Computed values

a-SiO<sub>2</sub> (4.1 OH/nm²), reaction O-H* + MoO2Br2 → O-MoO2Br* + HBr at a full inhibitor layer of bis(dimethylamino)dimethylsilane (bound by SiMe2(NMe2)2 + H* → SiC4H12N* + C2H7N; 2.1 per nm²), 1.45 nm² cell, gas at 10 Pa by transition-state theory on optB88-vdW//r2SCAN+rVV10 (remark: not checked against measurements; an unconfirmed saddle; one patch of a glass that a learned potential made; the slab has a lower form; with estimated vibrations) => common logarithm of the net per-site reaction rate in s⁻¹ at 250 °C, competition from other reactions ignored -0.7, common logarithm of the net per-site reaction rate in s⁻¹ at 400 °C, competition from other reactions ignored -0.8, common logarithm of the net per-site reaction rate in s⁻¹ at 550 °C, competition from other reactions ignored -0.8